| Formula | Case | Method | Remark | Closest approach of the molecule's N to any surface Si atom [Å] | Closest approach of the molecule's N to any surface Ni atom [Å] | Adsorption-induced elongation of the molecule's longest-stretched Hf-N bond [%] | net charge of the adsorbed molecule by Bader charge analysis [e] |
|---|---|---|---|---|---|---|---|
| bare NiSi(010) slab cut from the Pnma cell with b as its shortest edge | (cyclopentadienyl)tris(dimethylamido)hafnium adsorbed, 1.13 nm² cell | r2SCAN+rVV10 | the slab has a lower form | 1.93 | 2.08 | 10 | -0.16 |